With PET-MAD-S 1.6 (machine-learned potential), we obtain for the (10-10) surface of TaW6 in R-3 (10.3 Å film) a surface energy per unit area of 3.59 J/m2. With PBEsol, we obtain for Li_i (q = 0) in lutetium(III) fluoride in Pm-3m (in the lutetium-rich limit, using a cell of 32 atoms) an E_form of 0.89 eV. Calculations on Sc3Hf3Ti2N8 in R-3m with PBEsol yield a N(E) within ~0.4 eV of EF of 0.312 states/eV per atom and an enthalpy of mixing ΔH_mix from the R-3m end members Sc3Hf5N8 and Sc3Ti5N8 of 25.38 meV per atom. Calculations on H_i (q = 0) in Ga3S4 in I41/amd (in the sulfur-rich limit, using a cell of 28 atoms) with PBEsol yield an E_form of 0.55 eV.